First-principles data

Task: estimate the revPBE+D3(BJ) result for MgAgZnSn in F-43m.
Answer: E_form -0.01 eV/atom

Task: estimate the DFT-LDA result for ordered Hg₀.₅Zn₀.₅S in #156.
Answer: CBM effective mass 0.06 m₀

Q: What does PET-MAD-S 1.6 (machine-learned potential) give for ZrMoN₂ in #164?
A: The volume per atom is 11.3 Å3/atom.

Q: What does rev-vdW-DF2 give for Ge₃Ta₅C₅Sn₃ in #156 (at 4 GPa)?
A: The volume per atom is 17.2 Å3/atom.

Q: What does DFT (PBEsol) give for Al₃As₂Sb in #156?
A: The CBM effective mass is 0.19 m₀.

Task: estimate the r2SCAN meta-GGA result for Sr₂NCl in #166 (-1% biaxial strain in the (0001) plane).
Answer: calculated E_g 2.13 eV

Task: estimate the RPBE+D3 result for CaCdZnTe₃ in #156.
Answer: CBM effective mass 0.12 m₀

Q: What does DFT (PBEsol) give for HfWCo in #69 (-0.75% biaxial strain in the (100) plane)?
A: The DOS near E_F (about ±0.2 eV) is 0.814 states/eV per atom, the strain energy is 2.305 meV per atom and the average in-plane normal stress (+ tensile, − compressive) is -3.130 GPa.

Q: What does DFT (PBE) give for CuNi in P4/mmm?
A: The net magnetic moment μ is 0.24 Bohr magnetons per atom.

Task: estimate the r2SCAN meta-GGA result for KLaSn2O6 in Pmm2.
Answer: incompressibility 168 GPa

Task: estimate the DFT (PBEsol) result for Mn6GaSnC2 in P4/mmm.
Answer: volume per atom 11.0 Å3/atom

Task: estimate the PET-OMat-S (machine-learned potential) result for PdNiGeSi in Pmm2 (at 3 GPa).
Answer: volume per atom 13.6 Å3/atom